DFT results

1. (010) Li2B surface (space group Cmcm): DFT (r2SCAN) work function 3.78 eV
2. (10-12) Al2Fe3V surface (space group P-3m1): DFT (r2SCAN) work function 4.74 eV